HfSi-on-HfSi(210) thermal ALD (Si-terminated surface, b < c < a) with HfI4 in the first half-cycle and SiH2Cl2 in the second, doses: 10 Pa for 2 s then 100 Pa for 10 s, with 5 s purges | a mean-field microkinetic model on rev-vdW-DF2 (worse than guessing on published processes) (remark: this model missed its lab check; some by-products' volatility is assumed; no growth of HfSi; that may be false, as this functional puts deposition too far uphill) | net Hf loading per cycle at T = 100 °C: 0.00 atoms/nm² | net Si loading per cycle at T = 100 °C: 0.00 atoms/nm² | net Hf loading per cycle at T = 200 °C: 0.00 atoms/nm² | net Si loading per cycle at T = 200 °C: 0.00 atoms/nm² | net Hf loading per cycle at T = 300 °C: 0.00 atoms/nm² | net Si loading per cycle at T = 300 °C: 0.00 atoms/nm²